{"formula": "GeTi3O8", "sg": "C2/m", "xc": "DFT (PBEsol)", "bulk modulus K [GPa]": 228}
{"formula": "rhombohedral ordered In0.5Ga0.5As", "sg": "R-3m", "case": "ε_biax = -1.6% in the (0001) plane", "xc": "DFT (PBE)", "lattice parameter a [Å]": 3.882, "unit-cell edge length c [Å]": 19.71, "mass density [g/cm^3]": 6.476, "average nearest-neighbour interatomic distance [Å]": 2.736, "shortest As–neighbor distance in the first coordination shell [Å]": 2.690, "distance from arsenic to the furthest atom in its first coordination sphere [Å]": 2.873}
{"formula": "hexagonal Mn6SnBi", "sg": "P-6m2", "case": "ε_biax = -3% in the (11-20) plane", "xc": "DFT (r2SCAN)", "largest local magnetic moment (spin contribution) [Bohr magnetons]": 2.592}
{"formula": "tetragonal FePb2", "sg": "P4_2/mnm", "xc": "DFT (r2SCAN)", "magnetic moment per atom [Bohr magnetons per atom]": 0.6}
{"formula": "trigonal BaBrI", "sg": "P3m1", "xc": "optB88-vdW", "average volume per atom [A^3/atom]": 46}
{"formula": "rhombohedral K4CdAs2", "sg": "R-3m", "xc": "PBE+D3", "calculated energy gap [eV]": 0.7}
{"formula": "trigonal ordered Ga0.5Sc0.5N", "sg": "P3m1", "xc": "DFT (PBEsol)", "average volume per atom [A^3/atom]": 13}
{"formula": "TiPSe3", "case": "sheet", "xc": "MACE-MPA-0 (machine-learned potential)", "formation energy from the elements [eV per atom]": -0.6}